According to ωB97M-V/SMD//B3LYP-D4 with 12 explicit outer waters, aqueous complex formation ([Sr(H2O)9]^2+ + C3H2O4^2- = [Sr(C3H2O4)(H2O)7] + 2 H2O) (ligand, in any protonation state: malonate) (remark: this method missed its lab check; the method's mean absolute error on like measurements is 2.5 log units) has a lg K for complex formation at 25 °C of 2.5 and a standard-state reaction Gibbs free energy (25 °C) of -14.0 kJ/mol.
According to r2SCAN-D4/SMD//B3LYP-D4 with 12 explicit outer waters, the aqueous equilibrium [Y(C3H2O4)(H2O)5]⁺ + C3H2O4²⁻ ⇌ [Y(C3H2O4)2(H2O)5]⁻ (ligand, in any protonation state: malonate) (remark: the same calculation in ωB97M-V/SMD missed its lab check; the method's mean absolute error on like measurements is 2.9 log units) has a lg K for complex formation at 25 °C of 3.3.
At the PBE0-D3(BJ)/SMD//B3LYP-D4 with no outer waters level, the reaction [HfCl3(H2O)4]⁺ + Cl⁻ ⇌ [HfCl4(H2O)2] + 2 H2O in aqueous solution (remark: the same calculation in ωB97M-V/SMD missed its lab check; the method's mean absolute error on like measurements is 10.0 log units) shows a lg K for complex formation at 25 °C of 11.0.
At the r2SCAN-D4/SMD//B3LYP-D4 with no outer waters level, the reaction [Ga(H2O)6]³⁺ + C6H15NO3 ⇌ [Ga(C6H15NO3)(H2O)5]³⁺ + H2O in aqueous solution (ligand, in any protonation state: triethanolamine) (remark: the same calculation in ωB97M-V/SMD missed its lab check; the method's mean absolute error on like measurements is 10.1 log units) shows a lg K for complex formation at 25 °C of 13.7.